{"compound": "Tl4Ce3S8", "space_group": "R-3m, rhombohedral", "method": "r²SCAN + spin-orbit coupling", "hole-band spin splitting [meV]": 0.00, "VB spin-splitting coefficient α [eV Å]": 0.00, "conduction-band spin splitting Δc [meV]": 0.00, "linear spin-splitting coefficient of the conduction band [eV Å]": 0.00}
{"compound": "C4H11NO2", "space_group": "P21/c, monoclinic", "method": "r²SCAN + spin-orbit coupling", "hole-band spin splitting [meV]": 0.00, "VB spin-splitting coefficient α [eV Å]": 0.00, "conduction-band spin splitting Δc [meV]": 0.00, "linear spin-splitting coefficient of the conduction band [eV Å]": 0.00}
{"compound": "Cs2LiPO4", "space_group": "Cmc21", "method": "r²SCAN + spin-orbit coupling", "hole-band spin splitting [meV]": 2, "conduction-band spin splitting Δc [meV]": 0.00}
{"compound": "K2Ag2MgBr6", "space_group": "C2/m, monoclinic", "method": "r²SCAN + spin-orbit coupling", "hole-band spin splitting [meV]": 0.00, "VB spin-splitting coefficient α [eV Å]": 0.00, "conduction-band spin splitting Δc [meV]": 0.00, "linear spin-splitting coefficient of the conduction band [eV Å]": 0.00}
{"compound": "C10H16BrN3", "space_group": "Cc, monoclinic", "method": "r²SCAN + spin-orbit coupling", "hole-band spin splitting [meV]": 0.00, "conduction-band spin splitting Δc [meV]": 0.00}
{"compound": "TlAgTeO3", "space_group": "Iba2", "method": "r²SCAN + spin-orbit coupling", "hole-band spin splitting [meV]": 0.00, "conduction-band spin splitting Δc [meV]": 38}
{"compound": "RbGa2P5O16", "space_group": "Pc, monoclinic", "method": "r²SCAN + spin-orbit coupling", "hole-band spin splitting [meV]": 0.00, "conduction-band spin splitting Δc [meV]": 0.00}
{"compound": "TlSrAsS4", "space_group": "P21/m, monoclinic", "method": "r²SCAN + spin-orbit coupling", "hole-band spin splitting [meV]": 0.00, "VB spin-splitting coefficient α [eV Å]": 0.00, "conduction-band spin splitting Δc [meV]": 0.00, "linear spin-splitting coefficient of the conduction band [eV Å]": 0.00}
{"compound": "Ba3Y2WO9", "space_group": "P-3m1, trigonal", "method": "r²SCAN + spin-orbit coupling", "hole-band spin splitting [meV]": 0.00, "VB spin-splitting coefficient α [eV Å]": 0.00, "conduction-band split-off energy [eV]": 0.35, "conduction-band spin splitting Δc [meV]": 0.00, "linear spin-splitting coefficient of the conduction band [eV Å]": 0.00}
{"compound": "Zn(N3)2", "space_group": "C2, monoclinic", "method": "r²SCAN + spin-orbit coupling", "hole-band spin splitting [meV]": 0.00, "conduction-band spin splitting Δc [meV]": 0.00}
{"compound": "CsRbTl2Te2", "space_group": "P-3m1, trigonal", "method": "r²SCAN + spin-orbit coupling", "hole-band spin splitting [meV]": 0.00, "VB spin-splitting coefficient α [eV Å]": 0.00, "conduction-band spin splitting Δc [meV]": 0.00, "linear spin-splitting coefficient of the conduction band [eV Å]": 0.00}
{"compound": "SrBi4S7", "space_group": "Cm, monoclinic", "method": "r²SCAN + spin-orbit coupling", "hole-band spin splitting [meV]": 13, "conduction-band spin splitting Δc [meV]": 97, "linear spin-splitting coefficient of the conduction band [eV Å]": 1.1}